Calculated properties

* Ru(0001) with a quarter monolayer of atomic oxygen adsorbed at hcp hollows in a (2×2) arrangement, surface Ru atom (bonded to O and 9 Ru, and to C and Ru of the adsorbate; 1.1 Å below the adsorbate-free surface's top heavy atom; one of 2 alike) beside the adsorbed product of the step Ru(dmbd)(CO)3 → Ru(dmbd)(CO)2* + CO* (dmbd = 2,3-dimethylbutadiene), coverage 0.99 × 10¹⁴ cm⁻²: PBEsol ΔSCF on r2SCAN+rVV10 geometries (remark: its lab check passed, but had no case like this; the product may have lower forms) Ru 3d5/2 XPS peak position on a Fermi-referenced binding-energy scale calibrated with one measured line 280.09 eV, Ru 3d5/2 core-level shift with respect to the substrate line 0.10 eV